Calculated properties

Task: estimate the r²SCAN+rVV10//rev-vdW-DF2 result for the reaction Al(C2H5)2I* → Al(C2H5)2* + I* on Al-terminated D023-ZrAl3(110) (remark: the same calculation in rev-vdW-DF2 missed its lab check; no saddle, as the path falls straight to the products; a reactant or product has no intact minimum; further bonds break past the saddle).
Answer: E_max of the proposed path vs. gas-phase reactant -1.87 eV

Task: estimate the rev-vdW-DF2 on r²SCAN+rVV10 geometries result for the reaction Mg-O + HF → Mg-F + H-O of one molecule with one Mg-O bond in a-MgAl2O4 (at one 2.12 Å bond picked for a low product, with the attacked Mg bonded to 5 O, and the leaving O to 1 Al and 3 Mg at angles of 83°, 88° and 128° to the bond) (remark: the same calculation in r2SCAN+rVV10 missed its lab check on reaction energies; a learned potential made the glass; other bonds change too; the search is unsure in glasses with a metal; the molecule falls apart with no barrier; the attacked bond doesn't fully break; includes a lasting rearrangement of the glass).
Answer: product-state energy with the free molecule plus empty glass as the zero of energy (negative = more stable) -1.65 eV

Q: What does harmonic transition-state theory on optB88-vdW//rev-vdW-DF2 give for the elementary step CH3CH(CH)N* → CH3C(CH)N* + H* at the Co/Si-terminated (110) surface of CoSi2 (remark: the same calculation in rev-vdW-DF2 missed its lab check on barriers)?
A: The log10 of the forward rate constant in s⁻¹ at 200 °C is 6.5, the log10 of the forward rate constant in s⁻¹ at 300 °C is 7.7, the log10 of the forward rate constant in s⁻¹ at 400 °C is 8.6 and the base-10 logarithm of the per-site reverse rate constant in s⁻¹ at 300 °C and unit coverages is 6.7.

Task: estimate the PBE0-D3(BJ)//ωB97X-D3(BJ) result for the gas-phase dissociative ionization e⁻ + AsH(NMe2) → AsH + NMe2⁺ (rearranged) + 2 e⁻ (remark: not checked against measurements).
Answer: thermochemical threshold at 0 K 8.21 eV